DFT results

At the DFT-PBEsol level, the band of the O-H stretch of hydrogen-bonded OH bonded to Si (the higher in wavenumber of 2 such; one mode per cell) at the reacting site before the step O-H* + O-SiCl3* → (O)2SiCl2* + HCl (earlier: SiCl4 binds at O-H and loses Cl as HCl) on amorphous SiO2 with 4.1 OH per nm² (1.5 nm² cell) (remark: not checked against measurements; one small patch, and a learned potential made the glass) shows an IR band intensity per simulation cell (electric field along the surface normal) of 36 km/mol.
At the r2SCAN+rVV10 level, the band of the N-H stretch of weakly hydrogen-bonded NH bonded to two Si (one mode per cell) at the reacting site before the step N-H* + SiMe2(NMe2)2 → N-SiMe(NMe2)2* + CH4 on β-Si$_{3}$N$_{4}$(0001) with 6.0 NH$_{2}$/nm² and 6.0 NH/nm² (cell area 1.5 nm²) (remark: not checked against measurements) shows an IR band intensity per simulation cell (electric field along the surface normal) of 11 km/mol.